Computed values

Ti3NbGe5Si3 (P2)
functional: WC
density of states within about 0.4 eV of the Fermi level: 0.321 states/eV per atom

Au$_2$Pd$_{25}$Nb$_9$ (#71), middle dopant pair
functional: DFT-HSE06
density of states within about 0.4 eV of the Fermi level: 0.381 states/eV per atom

VTi$_9$Si$_6$ (#149), neutral v$_{\mathrm{Ti}}$ center (site 3 of 4), 32 atoms per supercell
functional: BLYP
density of states within about 0.4 eV of the Fermi level: 0.751 states/eV per atom

Mn5Si3-type Zr$_5$Si$_3$, Bi$_{\mathrm{Zr}}$ center (8-fold site), 1 in every 20 substituted
functional: MS-PBEl
density of states within about 0.4 eV of the Fermi level: 0.547 states/eV per atom

AlCo$_2$Mn (#225), Si$_{\mathrm{Al}}$ center, 1 in every 8 substituted
functional: DFT-PBEsol
density of states within about 0.4 eV of the Fermi level: 0.599 states/eV per atom
spin polarisation near the Fermi level: 72.72 %
net spin moment of the cell: 33.02 μB
largest spin moment on one atom: 2.740 μB

HfPd6Ag (P4/mmm), Cu substituting for Ag, 1 in 4
functional: DFT-PBEsol
density of states within about 0.4 eV of the Fermi level: 0.809 states/eV per atom

In$_2$Pt$_3$ (#194), Na$_{\mathrm{In}}$ center (site 2 of 3), 1 in every 16 substituted
functional: DFT-HSE06
density of states within about 0.4 eV of the Fermi level: 0.221 states/eV per atom

Ga$_2$In$_3$Mg$_4$ (#12)
functional: MS-PBEl
density of states within about 0.4 eV of the Fermi level: 0.371 states/eV per atom

Ba2Ag4Ga3Al (C222), Cu substituting for Ag (site 1 of 3), 1 in 12
functional: rev-vdW-DF2
density of states within about 0.4 eV of the Fermi level: 0.568 states/eV per atom

L12 Pt$_3$Ti, Lu$_{\mathrm{Ti}}$ center, 1 in every 8 substituted
functional: DFT-HSE06
remark: doubtful
density of states within about 0.4 eV of the Fermi level: 0.209 states/eV per atom

CuPt$_4$Nb$_5$ (#123), neutral Nb$_{\mathrm{Pt}}$ center (site 1 of 2), 40 atoms per supercell
functional: DFT-PBEsol
density of states within about 0.4 eV of the Fermi level: 0.790 states/eV per atom

GaNi$_6$Mn (#187)
functional: DFT-PBEsol
density of states within about 0.4 eV of the Fermi level: 1.132 states/eV per atom
spin polarisation near the Fermi level: -3.89 %
shear modulus (Hill average): 81.77 GPa
Young's modulus (Hill average): 216.1 GPa
elastic constant C11: 324.9 GPa
elastic constant C12: 154.9 GPa

NbAu2 (P6/mmm), W substituting for Nb, 1 in 9
functional: optB86b-vdW
density of states within about 0.4 eV of the Fermi level: 0.465 states/eV per atom

Fe$_{15}$Si (#221)
functional: TM
density of states within about 0.4 eV of the Fermi level: 0.890 states/eV per atom
spin polarisation near the Fermi level: -0.20 %
largest spin moment on one atom: 2.417 μB

CaGeN (#129)
functional: DFT (LDA)
density of states within about 0.4 eV of the Fermi level: 0.176 states/eV per atom

GaIn$_3$Cu$_2$ (#115), Ag$_{\mathrm{In}}$ center (site 2 of 3), 1 in every 12 substituted
functional: MS-B86bl
density of states within about 0.4 eV of the Fermi level: 0.329 states/eV per atom

AlFe$_5$ (#123)
functional: DFT-PBEsol
density of states within about 0.4 eV of the Fermi level: 1.164 states/eV per atom
spin polarisation near the Fermi level: 20.65 %
largest spin moment on one atom: 2.206 μB

GaIn$_3$Zn$_2$Mg$_{12}$ (#174)
functional: DFT-HSE06
density of states within about 0.4 eV of the Fermi level: 0.344 states/eV per atom
energy of mixing from Mg6ZnGa2 and Mg6ZnIn2 in the P-62m structure: 0.862 meV/atom

IrLa (#194), Y$_{\mathrm{La}}$ center, 1 in every 16 substituted
functional: DFT-HSE06
density of states within about 0.4 eV of the Fermi level: 0.334 states/eV per atom

Sn$_2$Si$_3$ (#8), neutral V$_{\mathrm{Si}}$ center (site 2 of 6), 30 atoms per supercell
functional: DFT-HSE06
remark: doubtful: a label or description may not fit the structure that was computed
density of states within about 0.4 eV of the Fermi level: 0.128 states/eV per atom

Sb$_{10}$Se$_3$ (#166), P$_{\mathrm{Se}}$ center (6-fold site), 1 in every 12 substituted
functional: r2SCAN+D3(BJ)
density of states within about 0.4 eV of the Fermi level: 0.130 states/eV per atom

NiLaO$_3$ (#74)
functional: BEEF-vdW
density of states within about 0.4 eV of the Fermi level: 0.310 states/eV per atom
spin polarisation near the Fermi level: -14.33 %
largest spin moment on one atom: 0.374 μB

Sc2GeSe (R-3m), neutral B interstitial, 28-atom cell
functional: TM
density of states within about 0.4 eV of the Fermi level: 0.279 states/eV per atom

Ta$_4$Se$_7$S (#8)
functional: rVV10
density of states within about 0.4 eV of the Fermi level: 0.516 states/eV per atom
energy of mixing from TaS2 and TaSe2 in the R-3m structure: 0.670 meV/atom

Zr4Ag4Si3Ge5 (I4mm)
functional: DFT-PBEsol
density of states within about 0.4 eV of the Fermi level: 0.389 states/eV per atom
energy of mixing from ZrAgGe2 and ZrAgSi2 in the P4/nmm structure: 8.595 meV/atom

CaLa2Si2 (P4/mbm), Ga substituting for Si, 1 in 12
functional: DFT-r2SCAN
density of states within about 0.4 eV of the Fermi level: 0.516 states/eV per atom

TaIrSi (P21/m), Bi substituting for Si (next to 5 Ir and 4 Ta), 1 in 12
functional: HSE12s
density of states within about 0.4 eV of the Fermi level: 0.257 states/eV per atom

C11b AlCr$_2$ (#139), Ir$_{\mathrm{Al}}$ center, 1 in every 9 substituted
functional: r2SCAN-L
density of states within about 0.4 eV of the Fermi level: 0.843 states/eV per atom

D03-ordered triiron aluminide, Ag$_{\mathrm{Al}}$ center, 12.5% Ag doping
functional: DFT-r2SCAN
density of states within about 0.4 eV of the Fermi level: 0.704 states/eV per atom
spin polarisation near the Fermi level: -56.85 %
net spin moment of the cell: 61.5 μB
largest spin moment on one atom: 2.768 μB

Ni$_3$PdCa$_2$As$_4$ (#115), neutral V$_{\mathrm{Ca}}$ center, 30 atoms per supercell
functional: DFT-PBEsol
density of states within about 0.4 eV of the Fermi level: 0.593 states/eV per atom

InPd$_{14}$Mg (#123), neutral In$_{\mathrm{Pd}}$ center (site 4 of 5), 32 atoms per supercell
functional: r2SCAN+SOC
density of states within about 0.4 eV of the Fermi level: 0.998 states/eV per atom

full-Heusler AlFeCo$_2$, Cu$_{\mathrm{Fe}}$ center, 25% Cu doping
functional: DFT-r2SCAN
density of states within about 0.4 eV of the Fermi level: 0.510 states/eV per atom
spin polarisation near the Fermi level: -31.82 %
net spin moment of the cell: 18.6 μB
largest spin moment on one atom: 2.999 μB